First-principles data

[r²SCAN] Al at the (21-31) twin boundary in hcp Ru, substituting for Ru 2.2 Å from the boundary plane, one solute atom per 0.93 nm² (remark: this method missed its lab check): ΔE_seg (bulk Ru substitutional reference, negative = exothermic segregation) = -0.45 eV